Cs<sub>2</sub>AuSbBr<sub>6</sub> (P4/mmm), constrained to the Cs<sub>2</sub>AuSbI<sub>6</sub> lattice | r2SCAN (remark: doubtful) | Fermi-level density of states: 0.197 states/eV per atom